DFT results

Calculations on the band of the rock of CH3 bonded to Si (the higher in wavenumber of 2 such; 3 modes per cell) at the reacting site after the step SiMe3(NMe2) → SiMe3* + NMe2* on bare monoclinic ZrO2(-111) (1.3 nm² cell) with r2SCAN+rVV10 (remark: the product may have lower forms) yield a fraction of the band's vibrational character from the assigned motion of 69 %.
Calculations on the reaction Al(acac)Cl2* → AlCl2* + acac* on Al-terminated NiAl(100) (acac: acetylacetonate) with RPBE//rev-vdW-DF2 (remark: an adsorbate has partly split; DFT didn't follow the whole path) yield an activation barrier relative to the adsorbed reactant of 0.58 eV.
With rev-vdW-DF2, we obtain for IrCl(CO)3 adsorbed on the C2H5-precovered (3.9 nm⁻²), Al/Ir-terminated IrAl(110) surface (lateral cell area: 1.02 nm²) a Bader charge on the adsorbate (net) of -1.34 e, a change in surface work function after adsorption of 0.71 eV and a top harmonic vibrational frequency of the adsorbed species of 1993 1/cm.
Calculations on the removal of one surface atom as TiI4(g) on initially unpassivated TiN(100) with iodine adsorbed to an areal density of 8.4 atoms/nm² (A = 0.71 nm² per surface cell) with rev-vdW-DF2//r2SCAN+rVV10 (remark: not checked against measurements; an upper bound) yield a ΔE_rem (minimum over sites found, any ligands supplied by the surface) of 3.28 eV.
With HISS, we obtain for nitrogen substituting for oxygen in anatase TiO2 (space group I4_1/amd) (spin-polarized, total moment 2 μB at charge state +3 and 1 μB at charge state +2, not the lowest-energy structure but a metastable one at charge state +2) (remark: one charge is never the lowest (negative U); such values missed their lab check) a ΔE_rel at q = +3, initial geometry q = +2 of 1.56 eV, a HR factor, q = +3, starting at the q = +2 geometry of 38, an effective vibrational energy ħΩ of the charge +3 state along the +3/+2 configuration coordinate of 37 meV, a ΔE_rel at q = +2, initial geometry q = +3 of 1.57 eV, a HR factor, q = +2, starting at the q = +3 geometry of 34 and an effective vibrational energy ħΩ of the charge +2 state along the +3/+2 configuration coordinate of 42 meV.
Calculations on the platinum interstitial in cubic BAs with r2SCAN with HSE06 band edges (remark: a lower state may be missing; spin-orbit coupling matters here, and is left out; less sure for a partly filled d or f shell; a charge may not be stable) yield a (2+/+) CTL above the VBM of 0.01 eV and a (2+/+) CTL below the CBM of 1.82 eV.
Calculations on the reaction AlH(CH3)2* → Al(CH3)2* + H* on Al-terminated γ-TiAl(110) precovered with 17.5 Al per nm² (lateral cell area: 1.37 nm²) with r2SCAN+rVV10//rev-vdW-DF2 (remark: this method puts whole depositions too far uphill; an adsorbed state may be short-lived; the slab's lower magnetic state isn't used) yield an energy change of the surface reaction, each species adsorbed on its own of 0.36 eV.
Calculations on a surface Hf atom (bonded to 6 O, and to S of the adsorbate; 1.1 Å below the adsorbate-free surface's top heavy atom) beside intact adsorbed BuSH on bare, unpassivated (-111) surface of the monoclinic polymorph of HfO2 (adsorbate coverage of 0.76 per nm²) with HSE06 ΔSCF on r2SCAN+rVV10 geometries (remark: its lab check passed, but had no case like this; its calibration, in a metal, may not carry over; less sure for a transition metal in a compound) yield a Hf 4f7/2 core-level binding energy (CLBE, from the surface's pre-adsorption vacuum level, aligned to one measured peak) of 21.71 eV.